{"compound": "CoIrRhV", "space_group": "Pmmm", "system": "external pressure of 8 GPa", "method": "v2-sregTM", "electronic density of states near the Fermi level (within about 0.2 eV) [states/eV per atom]": 0.536, "mean Fermi speed [10⁵ m/s]": 4.408}
{"compound": "IrS4Sn", "space_group": "P2/m", "method": "DFT-LDA", "electronic density of states near the Fermi level (within about 0.2 eV) [states/eV per atom]": 0.471}
{"compound": "CrSi", "space_group": "P21/c", "method": "rSCAN", "electronic density of states near the Fermi level (within about 0.2 eV) [states/eV per atom]": 0.638}
{"compound": "Ag4AuCuSn4", "space_group": "Pm", "system": "(001) plane strained biaxially by +2%, remaining dimensions unchanged", "method": "DFT (r2SCAN)", "remark": "doubtful", "electronic density of states near the Fermi level (within about 0.2 eV) [states/eV per atom]": 0.301}
{"compound": "Al3Co4Ti", "space_group": "I4/mmm", "system": "external pressure of 3 GPa", "method": "DFT (PBEsol)", "electronic density of states near the Fermi level (within about 0.2 eV) [states/eV per atom]": 0.653, "electron spin polarization in an energy window around E_F [%]": 39.49, "max. atomic spin moment m_s [μ_B]": 0.244}
{"compound": "Zr6CSb", "space_group": "R-3", "method": "hybrid DFT (HSE06)", "electronic density of states near the Fermi level (within about 0.2 eV) [states/eV per atom]": 0.324, "VRH shear modulus G [GPa]": 61.85, "E_Hill [GPa]": 157.7, "C11 [GPa]": 201.6, "C12 [GPa]": 69.20, "C13 [GPa]": 75.29}
{"compound": "NiTa", "space_group": "Pm-3m", "method": "mBEEF", "electronic density of states near the Fermi level (within about 0.2 eV) [states/eV per atom]": 1.274, "mean Fermi speed [10⁵ m/s]": 3.523}
{"compound": "Al5RhZr", "space_group": "P4/mmm", "system": "-0.8% isotropic strain within the (100) plane", "method": "AM05", "electronic density of states near the Fermi level (within about 0.2 eV) [states/eV per atom]": 0.323}